{"compound": "4H-silicon carbide", "system": "H–As defect pair (Hᵢ–As_{Si}), 4H polytype, charge 0, Cs symmetry, local vibrational mode: the 2nd highest of 3", "method": "HSE06 at r2SCAN's lattice", "harmonic frequency [1/cm]": 1476}
{"compound": "(112̄0)-plane 180° domain wall of wz-CdS", "system": "armchair inversion domain boundary, +3% biaxial strain perpendicular to the c axis", "method": "r2SCAN", "remark": "not checked against measurements", "domain wall formation energy (DWE) [mJ/m²]": 91.7, "Peierls energy barrier for one-step translation of the whole domain wall [mJ/m²]": 67.9, "domain-to-domain polarization change, ΔP [μC cm⁻²]": 93.6}
{"compound": "HCN on the Al/Ni-terminated (110) surface of NiAl", "method": "detailed balance with unit sticking on optB88-vdW//rev-vdW-DF2", "remark": "the same calculation in rev-vdW-DF2 missed its lab check on binding energies", "log10 of the desorption rate constant in s⁻¹ at 200 °C": 4.9, "log10 of the desorption rate constant in s⁻¹ at 300 °C": 7.0, "log10 of the desorption rate constant in s⁻¹ at 400 °C": 8.4}
{"compound": "Ga-Zn-O in the amorphous phase (Ga:Zn at. ratio 2:1)", "system": "O atom (bonded to 2 Ga and 2 Zn at 1.86 to 2.33 Å), quenched, defect-free, sample ID 1", "method": "LAK on r2SCAN geometries", "remark": "such values missed their lab check; a learned potential made the glass", "¹⁷O quadrupolar coupling constant C_Q [MHz]": -3.73}
{"compound": "AbA AbA-stacked MoSe₂ bilayer at 0° twist", "system": "1 GPa out-of-plane compression, bottom-to-top site notation, anions capitalized", "method": "optB86b-vdW", "remark": "not checked against measurements; sensitive to the choice of valence shells", "relative enthalpy ΔH with respect to AbA BcB stacking [meV per unit cell]": 110.32, "d_int (distance between the layers' facing atomic planes) [angstrom]": 3.649}
{"compound": "Mo(321) surface reaction step Al(CH₃)₃Cl(s) + MoO₂Cl(s) → Al(CH₃)₂Cl(s) + MoO₂(CH₃)Cl(s), with (s) denoting an adsorbed surface species", "method": "harmonic transition-state theory on r2SCAN+rVV10//rev-vdW-DF2", "remark": "the same calculation in rev-vdW-DF2 missed its lab check on barriers; close to its periodic image, so may depend on the cell's size; the barrier may be far too high, as the path may not begin at the reactant's lowest pose; only an estimate, as no saddle converged", "log10 of the forward reaction rate per site in s⁻¹ at unit coverages and 200 °C": 10.6, "log10 of the forward reaction rate per site in s⁻¹ at unit coverages and 300 °C": 11.0, "log10 of the forward reaction rate per site in s⁻¹ at unit coverages and 400 °C": 11.2, "log10(k_rev/s⁻¹) at 300 °C, per site at unit coverages": 2.9}
{"compound": "amorphous InGaZnO4", "system": "O atom (bonded to 3 In; 3.96 Å from the defect) at interstitial H (charge -1; as a hydroxyl; nearest metals Zn at 2.3 Å, Ga at 2.3 Å, In at 2.6 Å, Ga at 2.7 Å and Ga at 3.2 Å)", "method": "r2SCAN", "remark": "such values missed their lab check; a learned potential made the glass; it may ionize in a larger cell; metals trap two of the electrons, and in HSE06 such forms are almost never as stable as charge +1; includes a lasting rearrangement of the glass; the sign means little, as η is near 1", "¹⁷O quadrupolar coupling constant C_Q [MHz]": 4.47, "asymmetry parameter η of the electric field gradient tensor": 0.98}
{"compound": "GaP", "space_group": "F-43m", "system": "Tl on Ga's site at the antiphase boundary on (110), after sliding sideways from the ideal structure, charge 0", "method": "r2SCAN (VASP)", "QTAIM charge of Tl in the site adjacent to the fault plane [e]": 0.3, "minimum Tl–Ga separation for the site nearest the fault plane [angstrom]": 2.528, "off-center displacement of Tl at the site closest to the fault plane [angstrom]": 0.13, "thallium Bader net charge away from the fault (bulk-like site) [e]": 0.5, "minimum Tl–P distance far from the fault plane [angstrom]": 2.537, "off-center displacement of Tl far from the fault [angstrom]": 0.00}
{"compound": "V_O near the a-HfO₂/a-In₃GaZn₂O₈ interface", "system": "0.1 Å into the amorphous HfO2 from interface 1, total charge +2, reaction: H in the O vacancy + H on a nearby anion → the vacancy + H2", "method": "r2SCAN", "remark": "one path at one site in one model; the products have a lower arrangement; only H's modes are counted, with one too many at the saddle; not checked against measurements", "change in forward barrier height due to zero-point energy, for hydrogen [eV]": -0.101, "ZPE correction to Ea,fwd with D in place of H [eV]": -0.071, "ZPE(transition state) − ZPE(final state) for hydrogen [eV]": -0.008, "zero-point energy correction to the reverse barrier for deuterium [eV]": -0.006, "zero-point energy contribution to ΔE of reaction, with hydrogen [eV]": -0.093, "reaction ZPE change, products minus reactants, with D [eV]": -0.066}
{"compound": "Br-covered Al(111) at a coverage of 10.9 Br atoms/nm², starting from the clean surface", "system": "reaction Br(g) → Br(surface), surface unit cell of 0.83 nm²", "method": "r2SCAN+rVV10", "remark": "this method missed its lab check; a rebuilt layer, which a real surface needn't reach", "average ΔE of reaction over the coverage range from zero to the present coverage [eV]": -3.08}
{"compound": "Al(CH₃)F* -> Al(CH₃)* + F* on γ-TiAl(110) with Al termination", "method": "r2SCAN+rVV10//rev-vdW-DF2", "remark": "this method puts whole depositions too far uphill; the slab's lower magnetic state isn't used", "reaction energy with each species adsorbed separately [eV]": 0.35}
{"compound": "SiO₂/Si₀.₇₅Ge₀.₂₅(001) strained to Si", "system": "Si dangling bond (backed by two Si and one Ge, a model of the Pb1 centre) with added OH near the interface, 1.0 Å deep in Si₀.₇₅Ge₀.₂₅, measured from interface 1", "method": "HSE06", "remark": "one site in one model", "M_tot (spin) for charge state 0 [Bohr magnetons]": 0.00}
{"compound": "Cl* adlayer on Si-terminated ZrSi₂(021) (cell axes c < a < b)", "system": "0.92 nm² surface supercell", "method": "r2SCAN+rVV10//rev-vdW-DF2", "remark": "not checked against measurements; the surface itself rearranges", "average formation energy per adsorbate with respect to Cl₂ gas, 8.7 adsorbates/nm² [eV]": -2.24}
{"compound": "the gas-phase ligand exchange WOF4 + AlH(CH3)2 → WH(O)F3 + Al(CH3)2F", "method": "PW6B95-D3(BJ)//ωB97X-D3(BJ)", "remark": "not checked against measurements", "enthalpy of reaction at 298 K [kJ mol⁻¹]": -63.2}
{"compound": "orthorhombic molybdenum monoboride", "system": "r2SCAN-optimized geometry with lattice parameters c < a < b", "method": "r2SCAN + Boltzmann transport with a constant mean free path", "remark": "this method missed its lab check", "ordinary RH at 295 K (H ∥ a, low-field limit, negative if electron-like) [×10⁻¹⁰ m³/C]": -0.662, "low-field Hall coefficient R0 for H ∥ b at T = 295 K [×10⁻¹⁰ m³/C]": -0.669, "initial slope dρ_H/dB of the ordinary Hall resistivity at 295 K for B ∥ c (negative if electron-like) [×10⁻¹⁰ m³/C]": -1.26, "ordinary RH at 295 K (low-field limit, directional average, negative if electron-like) [×10⁻¹⁰ m³/C]": -0.865}
{"compound": "a-In–Ga–Zn–O with cation ratio In:Ga:Zn = 3:1:1", "system": "O atom (bonded to 3 In; 3.70 Å from the defect) at an O vacancy (charge 0; the missing O was bonded to 2 In and 1 Zn; nearest metals In at 1.7 Å, Zn at 1.8 Å, In at 1.9 Å, In at 3.3 Å and Zn at 3.3 Å)", "method": "HSE06 on r2SCAN geometries", "remark": "such values missed their lab check; a learned potential made the glass; it may ionize in a larger cell; includes a lasting rearrangement of the glass", "¹⁷O quadrupolar coupling constant C_Q [MHz]": -4.56}
{"compound": "reaction Te(CF₃)(g) + e⁻ → Te⁻(g) + CF₃⁺(g) + e⁻", "method": "r2SCAN-D4//ωB97X-D3(BJ)", "remark": "not checked against measurements", "0 K thermochemical threshold energy [eV]": 9.25}
{"compound": "O_i defect in amorphous In-Ga-Zn oxide, cation ratio In:Ga:Zn = 4:1:1", "system": "site that forms a peroxide in charge state 0, with one O bonded to In at 2.12 and 2.29 Å and the other to Ga at 2.07 Å and In at 2.17 and 2.49 Å", "method": "HSE06", "remark": "a learned potential made the glass; not checked against measurements, and a related check on crystals missed; one site in one model; includes a lasting rearrangement of the glass", "transition level (0/2-) above Ev [eV]": 1.41}
{"compound": "SiF₂I₂* dissociation into SiF₂I* and I* on the Si-terminated C49-TiSi₂(021) surface (a < c < b)", "method": "harmonic transition-state theory on RPBE//rev-vdW-DF2", "reactive sticking coefficient at 300 °C (log10)": -10.2}
{"compound": "gaseous AsH2Cl⁻", "system": "doublet, anion of: chloroarsine", "method": "ωB97X-D3(BJ)", "Hirshfeld partial charge on arsenic [e]": -0.21, "Hirshfeld charge q(H) per atom [e]": -0.06, "Hirshfeld partial charge on chlorine [e]": -0.68, "spin population (Hirshfeld) of the arsenic atom": 0.76, "spin population (Hirshfeld) of each hydrogen atom": 0.02, "spin population (Hirshfeld) of the chlorine atom": 0.20}
{"compound": "H₂SO₄-mediated Si–O bond scission in the SiO₂ model cluster Si(OH)₃-OSi(OH)₃ in water", "system": "3 additional explicit water molecules, 1 M preassociated etchant, associative pathway", "method": "ωB97M-V/SMD//B3LYP-D4", "remark": "this method missed its lab check; the change with temperature is unreliable", "ΔG‡(80 °C, largest rise from reactants or any earlier minimum) [kJ mol⁻¹]": 75.7, "base-10 logarithm of the per-bond Eyring rate in s⁻¹ at 80 °C and a pre-associated etchant concentration of 1 mol L⁻¹": 1.7, "ΔG‡(160 °C, largest rise from reactants or any earlier minimum) [kJ mol⁻¹]": 93.4, "base-10 logarithm of the per-bond Eyring rate in s⁻¹ at 160 °C and a pre-associated etchant concentration of 1 mol L⁻¹": 1.7}
{"compound": "Si(111) with a full monolayer of H in on-top sites", "system": "band of the Si-H stretch of SiH bonded to three Si (5 modes per cell) at the reacting site before the step Si-H* + SiMe3(NMe2) → Si-SiMe3* + HNMe2, 1.2 nm² supercell", "method": "PBEsol", "d_avg of the bonds involved in the stretching mode [angstrom]": 1.509}
{"compound": "α-quartz silica", "system": "vacancy–C defect pair (VSi–CSi), C1-symmetric defect with net charge -4", "method": "RPBE at r2SCAN's lattice", "remark": "the structure may be metastable in r2SCAN", "shortest C–O bond length at the defect [angstrom]": 1.211}
{"compound": "tetragonal molybdenum disilicide", "system": "substitutional N impurity at the Si site (NSi)", "method": "r2SCAN", "remark": "not checked against measurements", "trace of the relaxation volume tensor [Å3]": -2.0, "biaxial strain coefficient of the formation energy, (001) plane, tensile strain positive [meV/%]": 234, "∂E_form/∂ε for [100] uniaxial loading with free lateral relaxation, tensile strain positive [meV/%]": 89}
{"compound": "gas-phase DI process e⁻ + InCl(NH₂)₂ → 2e⁻ + InCl(NH₂)⁺ + NH₂", "method": "CCSD(T)//ωB97X-D3(BJ)", "remark": "not checked against measurements", "0 K thermochemical threshold energy [eV]": 10.48}
{"compound": "rutile tin dioxide", "space_group": "P4₂/mnm", "system": "vacancy–F defect pair (VSn–FO), charge -2, spin 1/2, about C1 symmetry, nucleus: Sn with 6 O at 2.06 to 2.08 Å, 3.57 Å from the atom with the most spin", "method": "PBEsol on HSE06 geometries", "∫(ρ↑ − ρ↓) dV over the atom's Voronoi cell [electrons]": -0.001}
{"compound": "CoCl2(10-14)", "system": "reaction Co* + 2 Cl* + 2 HBr(g) → Co vacancy + CoBr2(g) + 2 HCl(g) at a top Co atom (originally bonded to 5 Cl), 1.49 nm² cell", "method": "RPBE//r2SCAN+rVV10", "remark": "r2SCAN+rVV10 missed its lab check on which materials etch", "total reaction energy per atom removed [eV]": 0.59}
{"compound": "rutile TiO₂ supercell (8 formula units) with 1 Ga and 1 Sb substituting for Ti atoms", "system": "zero-stress geometry, most favorable configuration found, SG Imm2, directions from the ideal rutile cell, a ≤ b", "method": "PBEsol on r2SCAN+rVV10 geometries", "remark": "not checked against measurements", "mean Ga Born charge Z* parallel to a [e]": 3.86, "mean gallium dynamical effective charge along the b axis [e]": 3.86, "mean gallium Born dynamical charge along c [e]": 4.04, "mean O Born charge Z* parallel to a [e]": -2.79, "mean oxygen dynamical effective charge along the b axis [e]": -2.79, "mean oxygen Born dynamical charge along c [e]": -3.27}
{"compound": "dissociation of AlH(PH₃)⁺ into AlH and PH₃⁺ in the gas phase", "method": "ωB97M-V//ωB97X-D3(BJ)", "remark": "not checked against measurements", "fragmentation energy at 0 K [eV]": 3.00}
{"compound": "gas-phase DI channel e⁻ + WF₃ → 2e⁻ + WF₂⁺ + F", "method": "r2SCAN-D4//ωB97X-D3(BJ)", "remark": "not checked against measurements; a ground state's spin is unsure", "0 K thermochemical threshold energy [eV]": 13.87}
{"compound": "gas-phase reaction CH3CH(CH3)CHC(CH3)CH3 → CH3C(CH3)CC(CH3)CH3 + H2", "method": "ωB97M-V//PBE0-D3(BJ)", "remark": "not checked against measurements", "reaction enthalpy at 298 K [kJ mol⁻¹]": 158.3}
{"compound": "cubic zinc selenide", "space_group": "F4̄3m", "system": "Mg substituting for Zn at the (111) coherent twin boundary, twinned by rotation, not reflection, net charge 0", "method": "HSE06 on r2SCAN geometries", "remark": "not checked against measurements", "segregation energy at the site closest to the fault plane (negative = bound) [eV]": -0.009, "segregation energy at the lowest-energy site near the fault (negative = bound) [eV]": -0.013}